FeIr₂Cd₃ (space group P4/mmm) / PBEsol+DMFT (remark: not the ground state) / computed band gap: 0.00 eV
NbCu₂ (space group P6/mmm), at 12 GPa / hybrid DFT (HSE06) (remark: without LO-TO splitting) / highest-frequency Γ mode without LO–TO splitting: 268 cm⁻¹
HgZnSeTe (space group Cc) / hybrid DFT (HSE06) / effective mass of electrons: 0.07 m_0
B₅P₃Sb₂ (space group R3m), (0001)-plane biaxial strain: +2% / SevenNet-0+D3(BJ) (machine-learned potential) (remark: without LO-TO splitting) / highest-frequency Γ mode without LO–TO splitting: 717 cm⁻¹